## cubic yttrium(III) oxide (Ia-3, cubic), Va(Y) defect, charge -2, spin 1/2, on the Y site with 6 O at a mean 2.28 Å, about C1 symmetry, nucleus: Y with 6 O at 2.20 to 2.37 Å, 2.29 Å from the atom with the most spin
PBEsol on HSE06 geometries results
remark: this charge is never the stable one; the isotropic part lacks core polarization
isotropic hyperfine constant a of yttrium-89: 6.29 MHz
anisotropic ⁸⁹Y hyperfine parameter b (A∥ = a + 2b): -0.17 MHz